Crystal	Symmetry	System	Method	Remark	Result
TaAs (tantalum arsenide)	I4_1md	free-standing 1.86 nm diameter [100] nanowire, 54 atoms/cell, cell formula Ta27As27	PBEsol on rescaled r2SCAN geometries	partly reconstructed from the ideal cut	g(EF), electronic density of states per atom at the Fermi level 0.531 states/(eV atom)
Nb3Al	Pm-3n	free-standing 0.83 nm diameter [100] nanowire, 16 atoms per repeat, as Al4Nb12	PBEsol on rescaled r2SCAN geometries	-	g(EF), electronic density of states per atom at the Fermi level 0.977 states/(eV atom)
PtAl2 (platinum dialuminide)	Fm-3m	free-standing 1.05 nm diameter [110] nanowire, 21 atoms/cell, cell formula Al14Pt7	r²SCAN	partly reconstructed from the ideal cut	g(EF), electronic density of states per atom at the Fermi level 0.404 states/(eV atom)
TiSi2 (titanium disilicide)	Fddd	free-standing 1.24 nm thick (111) film, axes labelled so that a is shortest and c longest, 20-layer slab, both surfaces Si-terminated, cut plane 0.28 Å above the next Si layer, 4.4 F atoms/nm² in an ordered overlayer on the upper surface	RPBE on rescaled r2SCAN geometries	-	Fermi-level DOS normalized per conductor atom 0.532 states/(eV atom)
TaP	I41md	free-standing 0.57 nm thick (001) film, 4 atomic layers, unlike faces with the top one Ta-terminated, with 9 O atoms/nm² adsorbed in an ordered layer on the top face	RPBE on rescaled r2SCAN geometries	-	Fermi-level DOS normalized per conductor atom 0.316 states/(eV atom)
ZrSi2 (zirconium disilicide)	Cmcm	free-standing 3.22 nm thick (010) film, atomic layers: 21, termination: Si on Zr (both surfaces), as-cut outer layer spacing: 2.14 Å	PBEsol + non-self-consistent spin-orbit coupling on rescaled r2SCAN geometries	-	g(EF), electronic density of states per atom at the Fermi level 0.357 states/(eV atom)
Pt2Si (diplatinum silicide)	I4/mmm	free-standing 0.81 nm thick (112) film, 4-layer slab	r²SCAN	-	g(EF), electronic density of states per atom at the Fermi level 0.342 states/(eV atom)
Al (aluminum)	Fm-3m	randomly placed W atoms on Al sites, 12.0 defects per 100 lattice sites	PBEsol	-	g(EF), electronic density of states per atom at the Fermi level 0.43 states/(eV atom)
ScAl	Pm-3m	free-standing 1.26 nm diameter [111] nanowire, 38 atoms/cell, cell formula Al19Sc19	RPBE on rescaled r2SCAN geometries	partly reconstructed from the ideal cut; functionals differ widely on its moments	g(EF), electronic density of states per atom at the Fermi level 0.876 states/(eV atom)
NiAl	Pm-3m	randomly placed W atoms on Al sites, 2.8 per 100 lattice sites, or 6% of the Al sites	r2SCAN on PBEsol geometries	-	g(EF), electronic density of states per atom at the Fermi level 0.42 states/(eV atom)
Ru (ruthenium)	P6_3/mmc	randomly placed Rh atoms on Ru sites, 25.0 defects per 100 lattice sites	PBEsol	-	g(EF), electronic density of states per atom at the Fermi level 0.81 states/(eV atom)
IrAl	Pm-3m	free-standing 2 nm diameter [111] nanowire, 122 atoms/cell, cell formula Al61Ir61	RPBE on rescaled r2SCAN geometries	-	g(EF), electronic density of states per atom at the Fermi level 0.278 states/(eV atom)